{"compound": "triclinic Co6PtNi2Al3", "space_group": "P-1, No. 2", "system": "Pd_Ni, 1 in 4", "method": "DFT (LDA)", "remark": "doubtful: it includes the strain energy of another functional's geometry", "substitution energy E_sub [eV]": 0.08}
{"compound": "monoclinic Ta2Mo (100) surface", "space_group": "C2/m, No. 12", "system": "8.0 Å film", "method": "DFT-HSE06", "work function [eV]": 3.93}
{"compound": "tetragonal Sc2TiMnSi2 (001) surface", "space_group": "P-4m2, No. 115", "system": "7.0 Å film", "method": "DFT-r2SCAN", "remark": "doubtful", "magnetic moment [Bohr magnetons per atom]": 0.19}
{"compound": "hexagonal SrMgCu2", "space_group": "P63/mmc, No. 194", "system": "neutral Cu_i, 32-atom cell, from the pure elements", "method": "SG4", "remark": "doubtful: it includes the strain energy of another functional's geometry", "energy of formation [eV]": 0.82}
{"compound": "trigonal Ba3Hf2MnO9", "space_group": "P-3m1, No. 164", "method": "PBEsol+SOC", "largest atomic spin magnetic moment [μ_B]": 2.666, "highest atom-resolved orbital moment m_L in absolute value [μ_B]": 0.029}
{"compound": "AgBi3Te4", "space_group": "I4/mmm", "method": "DFT-r2SCAN", "heat of formation [eV per atom]": -0.09}
{"compound": "hexagonal K4MgCdSn2 (11-20) surface", "space_group": "P-6m2, No. 187", "system": "5.2 Å film", "method": "DFT-HSE06", "calculated band gap E_g [eV]": 0.65}
{"compound": "tetragonal Rb2SiH5F", "space_group": "I4mm, No. 107", "system": "neutral V_Rb, 36-atom cell", "method": "DFT-PBEsol", "remark": "doubtful: the moment doesn't fit the electron count, so bands are partly filled on this k-mesh", "net magnetic moment of the simulation cell (spin only) [μ_B]": 0.781, "largest atomic spin magnetic moment [μ_B]": 0.024}
{"compound": "Sr2CaWN4", "space_group": "Pmn21", "system": "neutral Ca-on-W antisite, 32-atom cell", "method": "AM05", "net magnetic moment of the simulation cell (spin only) [μ_B]": 3.998, "largest atomic spin magnetic moment [μ_B]": 0.857}
{"compound": "trigonal LiGaPb2O6", "space_group": "P-31m, No. 162", "system": "Sb_Pb, 1 in 6", "method": "DFT (LDA)", "remark": "doubtful: it includes the strain energy of another functional's geometry", "substitution energy E_sub [eV]": -2.42}
{"compound": "tetragonal Ca2AgGa3Al4", "space_group": "P-4m2, No. 115", "system": "neutral Al_i, 30-atom cell", "method": "HISS", "DOS within ~0.4 eV of E_F [states/eV per atom]": 0.188}
{"compound": "D024 TiPt3", "system": "W_Ti (site 1 of 2), 1 in 8", "method": "DFT-HSE06", "DOS within ~0.4 eV of E_F [states/eV per atom]": 0.302}
{"compound": "Bi2Sb4SeTe8", "system": "neutral Se_Sb (site 3 of 4) in a sheet, 30-atom cell", "method": "DFT-PBEsol", "remark": "doubtful", "work function [eV]": 4.84}
{"compound": "orthorhombic Li12As2BiP", "space_group": "Imm2, No. 44", "method": "DFT-r2SCAN", "volume per atom [Å³ per atom]": 16.7}
{"compound": "rhombohedral Sn3GeSi2N8", "space_group": "R3m, No. 160", "system": "neutral Si_N (next to 1 Ge), 28-atom cell", "method": "DFT-PBEsol", "remark": "doubtful", "net magnetic moment of the simulation cell (spin only) [μ_B]": 0.258, "largest atomic spin magnetic moment [μ_B]": 0.030}
{"compound": "rhombohedral LiSc2NbO6", "space_group": "R3, No. 146", "system": "neutral V_Sc (site 2 of 2), 40-atom cell, from the pure elements", "method": "DFT-HSE06", "energy of formation [eV]": 14.24}